LAK ΔSCF on r²SCAN geometries predicts that the metal atom (of those within 4 Å) whose 1s level changes most at interstitial H (charge +1) in amorphous oxide with a metal composition of In:Ga:Zn = 10:1:1 (remark: not checked against measurements; a learned potential made the glass) has a site-to-site variation (1σ) in the Zn 2p core-level shift across the 5 sites where the atom in question is Zn of 0.17 eV.
RPBE on r²SCAN+rVV10 geometries gives one K atom on defect-free freestanding single-layer 1H-WSe2 (remark: not checked against measurements) a penetration barrier through the sheet from the landing site of 8.77 eV.
r2SCAN predicts that an O atom (bonded to 2 In and 1 Ga; to 2 In, 1 Ga and 1 Zn without the defect; 3.46 Å from the defect) at interstitial H (charge -1; as a hydroxyl; nearest metals Zn at 2.3 Å, Ga at 2.3 Å, In at 2.6 Å, Ga at 2.7 Å and Ga at 3.2 Å) in amorphous InGaZnO4 (remark: such values missed their lab check; a learned potential made the glass; it may ionize in a larger cell; metals trap two of the electrons, and in HSE06 such forms are almost never as stable as charge +1; includes a lasting rearrangement of the glass) has a C_Q (e²qQ/h) of ¹⁷O of 4.54 MHz and a quadrupole asymmetry parameter η of 0.24.
ωB97M-V//ωB97X-D3(BJ) predicts that the gas-phase addition Mo((CH3)3CN)2(N(CH3)2)2 + H2O → Mo((CH3)3CNH)((CH3)3CN)(N(CH3)2)2(OH) has an Eckart transmission coefficient for the highest-energy transition state at 100 °C of 3.2, an Eckart transmission coefficient for the highest-energy transition state at 200 °C of 2, an Eckart transmission coefficient for the highest-energy transition state at 300 °C of 1.6 and an Eckart transmission coefficient for the highest-energy transition state at 400 °C of 1.4.